1. CaTi2Pb2 (#129): MACE-MPA-0 (machine-learned potential) (remark: doubtful: it relaxed to a cell whose proportions differ from the given one's by over 8%) E_form 0.13 eV/atom
2. MgAlSe2I (#10): r2SCAN meta-GGA (remark: doubtful: it includes the strain energy of another functional's geometry) E_form -0.88 eV/atom